Simulation summary

compound  symmetry  system  method  remark  isotropic ⁷³Ge hyperfine coupling a [MHz]  axial ⁷³Ge hyperfine coupling b (A∥ = a + 2b) [MHz]
diamond-cubic Ge  Fd-3m  Ga on Ge's site next to N on Ge's site, at the measured lattice, charge -1, spin 1/2, about C3v symmetry, nucleus: Ge with 4 Ge at 2.45 to 2.48 Å, 4.21 Å from the atom with the most spin, mean of 6 alike  DFT-HSE06  the cell is far too small for this state; sensitive to the k-mesh; rough, as it's sensitive to the k-mesh; the isotropic part lacks core polarization  -20.7  -0.61